Simulation summary

Crystal, Case, Method, Remark, Oxygen-17 quadrupolar coupling C_Q [MHz]
amorphous InGaZnO4 of low density (5.24 g/cm³), "O atom (bonded to 3 In; 3.94 Å from the defect) at an O vacancy (charge +2; the missing O was bonded to 1 In and 2 Zn; nearest metals Zn at 2.2 Å, In at 2.4 Å, Zn at 3.0 Å, Ga at 3.1 Å and Ga at 3.2 Å)", HSE06 on r2SCAN geometries, such values missed their lab check; a learned potential made the glass, 5.28